At the r2SCAN level, Au substituting for Pd (site 2 of 3) in La2Pd4AgSi3 (P-4m2) (1 in 16) shows a substitution energy of 0.56 eV.